{"formula": "La3YGa4", "sg": "#123", "xc": "DFT (r2SCAN)", "ρ × λ (worst axis) [×10⁻¹⁶ Ω m²]": 43.0}